crystal  symmetry  case  theory  remark  result
SrRu3Ga2  P6/mmm  -  r²SCAN  -  electronic DOS in a window of about ±0.2 eV centered on the Fermi energy 0.589 states/eV per atom; spin polarisation in the vicinity of the Fermi level -33.22 %; maximum site-projected spin moment 1.040 μ_B
YCu5  F-43m  -  rSCAN  -  electronic DOS in a window of about ±0.2 eV centered on the Fermi energy 0.560 states/eV per atom
Ni<sub>2</sub>SrB<sub>2</sub>N  I4/mmm  lattice fixed to that of SrRh<sub>2</sub>B<sub>2</sub>N  AM05  -  electronic DOS in a window of about ±0.2 eV centered on the Fermi energy 0.536 states/eV per atom
Hf2CuB2  Cmmm  -  LDA  -  electronic DOS in a window of about ±0.2 eV centered on the Fermi energy 0.393 states/eV per atom
CuAl  I4<sub>1</sub>/amd  -  LDA  -  electronic DOS in a window of about ±0.2 eV centered on the Fermi energy 0.351 states/eV per atom; mean Fermi speed 8.966 10⁵ m/s
Ga<sub>4</sub>N<sub>3</sub>P  P3m1  -  rSCAN  -  electronic DOS in a window of about ±0.2 eV centered on the Fermi energy 0.048 states/eV per atom
Ta3Cr  Pm-3n  -  rMS-RPBEl  -  electronic DOS in a window of about ±0.2 eV centered on the Fermi energy 0.847 states/eV per atom; spin polarisation in the vicinity of the Fermi level -19.95 %; maximum site-projected spin moment 2.230 μ_B
MoGeO2  C2/m  -3% biaxial strain in the (010) plane  HSE06  -  electronic DOS in a window of about ±0.2 eV centered on the Fermi energy 0.273 states/eV per atom; mean Fermi speed 6.916 10⁵ m/s; total energy per atom referenced to zero strain 21.12 meV/atom; mean in-plane stress (negative in compression) -9.821 GPa
TiWSi<sub>3</sub>C<sub>5</sub>  P3m1  -1.6% uniaxial deformation along [11-20]  PBEsol+SOC  doubtful: the cells may differ in a second way, such as a distortion that only some of them made, so their differences needn't come from the stated change  electronic DOS in a window of about ±0.2 eV centered on the Fermi energy 0.253 states/eV per atom
CuCd<sub>2</sub>Pt<sub>3</sub>  P-3m1  -  LDA  -  electronic DOS in a window of about ±0.2 eV centered on the Fermi energy 0.529 states/eV per atom
TiTaP  Pmmn  -  HSE06  -  electronic DOS in a window of about ±0.2 eV centered on the Fermi energy 0.372 states/eV per atom
ZnPtRuZr  Pmmm  -  HSE06  -  electronic DOS in a window of about ±0.2 eV centered on the Fermi energy 0.138 states/eV per atom
CuIrLaCa  Amm2  -  BLYP  -  electronic DOS in a window of about ±0.2 eV centered on the Fermi energy 0.572 states/eV per atom; mean Fermi speed 4.028 10⁵ m/s
SnAuBa  P6<sub>3</sub>/mmc  -  LDA  -  electronic DOS in a window of about ±0.2 eV centered on the Fermi energy 1.052 states/eV per atom
InCuNi<sub>2</sub>  P4/mmm  -  r2SCAN+rVV10  -  electronic DOS in a window of about ±0.2 eV centered on the Fermi energy 0.347 states/eV per atom; mean Fermi speed 4.407 10⁵ m/s
ZrAuZn  I4mm  -  MS-B86bl  -  electronic DOS in a window of about ±0.2 eV centered on the Fermi energy 0.782 states/eV per atom; mean Fermi speed 4.334 10⁵ m/s